Task: estimate the PBEsol result for orthorhombic Mn₄Si₃SnY₂ (space group Amm2) (remark: without LO-TO splitting).
Answer: highest optical phonon frequency at Γ 416 1/cm

Q: What does PET-OMAD-S (machine-learned potential) give for trigonal CdSe₂TeZn₂ (space group P3m1) (remark: without LO-TO splitting)?
A: The highest optical phonon frequency at Γ is 213 1/cm.